Simulation summary

Compound, Theory, Remark, "Decadic logarithm of the sheet penetration rate (s⁻¹ per opening, from free gas at 1 bar, 25 °C)", "Decadic logarithm of the sheet penetration rate (s⁻¹ per opening, from free gas at 1 bar, 400 °C)"
one Ne atom on free-standing pristine monolayer 1T-HfS2, transition-state theory on rev-vdW-DF2 on r2SCAN+rVV10 geometries, "not checked against measurements; bonds of the sheet break open; may not be converged; rough, by a factor of ten or more; no tunnelling", -62.8, -24.3
Ar/h-BN (one atom on a free-standing monolayer with a single B vacancy), transition-state theory on rev-vdW-DF2 on r2SCAN+rVV10 geometries, "not checked against measurements; rough, by a factor of ten or more; no tunnelling", -81.2, -32.8